We ran DFT (r2SCAN) on Cu substituting for Pt in PtSbTe (P213) (1 in 8) and found that its lattice parameter along the a axis is 6.599 Å, its mean distance between the dopant and its 6 nearest neighbours is 2.734 Å and its ΔV$_{atom}$/V$_{atom}$ is -0.222 %. We ran DFT (r2SCAN) on YB2C2 (I4/mcm) and found that its lattice parameter along the a axis is 5.330 Å, its c is 7.202 Å, its density ρ is 4.368 g/cm3, its mean nearest-neighbor separation is 1.750 Å and its separation of the closest pair of atoms is 1.516 Å. We ran DFT (r2SCAN) on Si substituting for C (next to 6 Ti) in HfTiGaC (P-3m1) (1 in 8) and found that its lattice parameter along the a axis is 3.233 Å, its c is 13.64 Å, its mean distance between the dopant and its 6 nearest neighbours is 2.362 Å and its ΔV$_{atom}$/V$_{atom}$ is 3.166 %. We ran DFT (r2SCAN) on a Ni-on-Co substitution (NiCo) in CoRuTaMg (F$\bar{4}$3m, no. 216) (1 in 8) and found that its lattice parameter along the a axis is 6.109 Å, its mean distance between the dopant and its 8 nearest neighbours is 2.656 Å and its ΔV$_{atom}$/V$_{atom}$ is 0.220 %.